| crystal | symmetry | case | theory | remark | result |
|---|---|---|---|---|---|
| MoN | Pnma | H migration by the interstitial mechanism | r2SCAN+rVV10 on rescaled r2SCAN geometries | not checked against measurements | migration energy E_m along [010] excluding zero-point energy 0.60 eV; E_m along [010] (incl. r2SCAN ZPE) 0.61 eV |
| nickel silicide (NiSi) | Pnma, #62 | phosphorus interstitial migration, at rest P takes a site of Ni and pushes that atom out | r2SCAN+rVV10 on rescaled r2SCAN geometries | not checked against measurements; reaching this path from the most stable site may cost more | migration energy E_m along [010] excluding zero-point energy 1.60 eV; E_m along [010] (incl. r2SCAN ZPE) 1.59 eV |
| titanium silicide (TiSi) | Pnma, #62 | boron interstitial migration | r2SCAN meta-GGA | not checked against measurements | migration energy E_m along [010] excluding zero-point energy 1.73 eV; E_m along [010] (with ZPE) 1.72 eV |
| RhSi | Pnma | O migration by the interstitial mechanism | PBEsol on rescaled r2SCAN geometries | not checked against measurements | migration energy E_m along [010] excluding zero-point energy 0.21 eV; E_m along [010] (incl. r2SCAN ZPE) 0.18 eV |